Simulation summary

The (001) surface of Ca4Nb2O9 in P21/c (top layer a half-occupied layer of Ca, then O, from the bulk band edges) was studied in r²SCAN, where its ionisation energy equals 4.3 eV.
The (010) surface of Y2MgVO6 in P21/c (top layer 2 O, then Y, from the bulk band edges) was studied in HSE, where its electron affinity equals 3.5 eV.
A F(S) center in beta-gallium(II) sulfide in P63/mmc (growth conditions giving the lowest defect formation energy) was studied in r2SCAN+rVV10 with HSE06 band edges, where its ΔH_f (E_F = E_VBM + E_g/2) equals 1.72 eV.
Within DD-RSH-CAM, a C(N) center in ThNI (thorium nitride iodide) in P4/nmm (remark: further charges may be stable) is found to have an ε(+3/-1) − E_v of 1.85 eV and an E_c − ε(+3/-1) of 2.44 eV.
Sc on Hf's site in 1T-HfS2 in P-3m1 was studied in HSE, where its acceptor ionization energy (0/-1) equals 0.03 eV and its E_c − ε(0/-1) equals 1.85 eV.
Within r2SCAN+U, the (001) surface of TiWO4 in P2/m (ending in O over Ti, O, O and W, from the bulk band edges) is found to have an electron affinity of 5.2 eV.
Within HSE, the (021) surface of Ba2VN3 in Cmce (top layer Ba, then N, Ba, N, V, N and BaN2, from the bulk band edges) is found to have an electron affinity of 0.1 eV.
Within r2SCAN+rVV10 with HSE06 band edges, Ti on Nb's site in AgCu2NbSe4 in P-42m is found to have a number of unpaired electrons in the 0 charge state of 1 and a number of unpaired electrons in the -1 charge state of 0.00.